Computed values

According to BLYP, LaO8Ta2Y (P2, no. 3) (SL with (m, n) = (1, 1)) has a CBM effective mass of 1.70 m0.
According to GGA-PBEsol, BrClILa (Pm, no. 6) (SL with (m, n) = (3, 3)) (remark: doubtful) has a CBM effective mass of 3.46 m0.
According to GGA-PBEsol, Mg2S2SeTeZn2 (Pmm2, no. 25) (SL with (m, n) = (1, 1)) has a CBM effective mass of 0.17 m0.
According to SCAN, BaOSrTe (P4/nmm, no. 129) (SL with (m, n) = (1, 1)) has a CBM effective mass of 0.36 m0.
According to optB88-vdW+U+SOC, AsGd2O8V (I-4m2, no. 119) (SL with (m, n) = (1, 1)) has a CBM effective mass of 2.04 m0.
At the LAK level, AlNaTe2 (P-3m1, no. 164) shows a CBM effective mass of 0.34 m0.
At the r2SCAN+D3(BJ) level, USb2O6 (C2/m) (remark: doubtful) shows a CBM effective mass of 6.99 m0.
At the r²SCAN level, Bi2Cs3RbSb2Sn4 (Pm, no. 6) (SL with (m, n) = (2, 2)) (remark: doubtful: the gap is so narrow that the bands may be inverted) shows a CBM effective mass of 0.47 m0.
At the r²SCAN level, GeLi2Lu2Pd2Si (R3m, no. 160) (SL with (m, n) = (2, 2)) shows a CBM effective mass of 0.36 m0.
According to TASK, SSeSn (I212121, no. 24) (SL with (m, n) = (1, 1)) has a CBM effective mass of 0.59 m0.
According to mBJ, CaS3Sn2 (P-3m1, no. 164) has a CBM effective mass of 0.31 m0.
According to r²SCAN, Si2Ge2N4SO (Cm) (1 + 1 superlattice) has a CBM effective mass of 0.42 m0.